Within r²SCAN+rVV10, barium aluminum phosphide (Ba3AlP3) [Cmce, #64] (remark: without LO-TO splitting) is found to have a maximum zone-center phonon frequency (no LO-TO splitting) of 403 cm-1.

Within r²SCAN+rVV10, SrYAgTe2S [Cmcm, #63] (remark: without LO-TO splitting) is found to have a maximum zone-center phonon frequency (no LO-TO splitting) of 240 cm-1.

CuAsO2 [C2] was studied in r2SCAN meta-GGA (remark: without LO-TO splitting), where its maximum zone-center phonon frequency (no LO-TO splitting) equals 772 cm-1.

Mg2FeTeO6 [P1] was studied in r²SCAN+U (remark: without LO-TO splitting), where its maximum zone-center phonon frequency (no LO-TO splitting) equals 691 cm-1.

Within r²SCAN+rVV10, TeSe3O [P1, #1] (remark: without LO-TO splitting) is found to have a maximum zone-center phonon frequency (no LO-TO splitting) of 641 cm-1.

niobium vanadium oxide (NbV2O7) [Pa-3, #205] was studied in r²SCAN+U (remark: has imaginary modes; without LO-TO splitting), where its maximum zone-center phonon frequency (no LO-TO splitting) equals 927 cm-1.

Within r²SCAN+rVV10, nickel platinum sulfide (Ni2PtS6) [C2/m, #12] (remark: without LO-TO splitting) is found to have a maximum zone-center phonon frequency (no LO-TO splitting) of 378 cm-1.

Within r2SCAN meta-GGA, calcium rhodium boride (CaRh3B2) [P6/mmm, #191] (remark: without LO-TO splitting) is found to have a maximum zone-center phonon frequency (no LO-TO splitting) of 595 cm-1.

Ba4SnP4 [P42/nmc] was studied in r²SCAN+rVV10 (remark: without LO-TO splitting), where its maximum zone-center phonon frequency (no LO-TO splitting) equals 316 cm-1.

CuMgO2 [Cmme] was studied in r2SCAN meta-GGA (remark: without LO-TO splitting), where its maximum zone-center phonon frequency (no LO-TO splitting) equals 560 cm-1.

Within r2SCAN meta-GGA, BiMgO2F [P4mm, #99] (remark: without LO-TO splitting) is found to have a maximum zone-center phonon frequency (no LO-TO splitting) of 576 cm-1.

Within r2SCAN meta-GGA, IrSe2 [Pnma] (remark: without LO-TO splitting) is found to have a maximum zone-center phonon frequency (no LO-TO splitting) of 283 cm-1.

Within r²SCAN+rVV10, MoTeS [R3m, #160] (remark: without LO-TO splitting) is found to have a maximum zone-center phonon frequency (no LO-TO splitting) of 417 cm-1.

MnP-type PtGe [Pnma] was studied in r2SCAN meta-GGA (remark: without LO-TO splitting), where its maximum zone-center phonon frequency (no LO-TO splitting) equals 252 cm-1.

Within r2SCAN meta-GGA, benitoite-type KCaP3O9 (remark: without LO-TO splitting) is found to have a maximum zone-center phonon frequency (no LO-TO splitting) of 1336 cm-1.

Sc5GeTe4 [I4/m, #87] was studied in r2SCAN meta-GGA (remark: without LO-TO splitting), where its maximum zone-center phonon frequency (no LO-TO splitting) equals 255 cm-1.

Within r2SCAN meta-GGA, barium palladium silicide (BaPdSi) [P2_13, #198] (remark: without LO-TO splitting) is found to have a maximum zone-center phonon frequency (no LO-TO splitting) of 317 cm-1.

Within r2SCAN meta-GGA, La2GeRuO8 [C2, #5] (remark: has imaginary modes; without LO-TO splitting) is found to have a maximum zone-center phonon frequency (no LO-TO splitting) of 791 cm-1.

Within r²SCAN+rVV10, C2H3InO5 [I-42d, #122] (remark: without LO-TO splitting) is found to have a maximum zone-center phonon frequency (no LO-TO splitting) of 3627 cm-1.

Within r²SCAN+U, bismuth nickel aluminum oxide (Bi2NiAlO6) [R3, #146] (remark: without LO-TO splitting) is found to have a maximum zone-center phonon frequency (no LO-TO splitting) of 644 cm-1.

Within r2SCAN meta-GGA, AgMnTeO6 [P-31c, #163] (remark: has imaginary modes; without LO-TO splitting) is found to have a maximum zone-center phonon frequency (no LO-TO splitting) of 680 cm-1.

thorium aluminum carbide (ThAl4C4) [I4/m, #87] was studied in r2SCAN meta-GGA (remark: has imaginary modes; without LO-TO splitting), where its maximum zone-center phonon frequency (no LO-TO splitting) equals 811 cm-1.

Within r2SCAN meta-GGA, sulvanite-type Cu3TaSe4 [P-43m] (remark: without LO-TO splitting) is found to have a maximum zone-center phonon frequency (no LO-TO splitting) of 280 cm-1.

ordered GaSb0.5P0.5 [P-4m2, #115] was studied in r²SCAN+rVV10 (remark: without LO-TO splitting), where its maximum zone-center phonon frequency (no LO-TO splitting) equals 332 cm-1.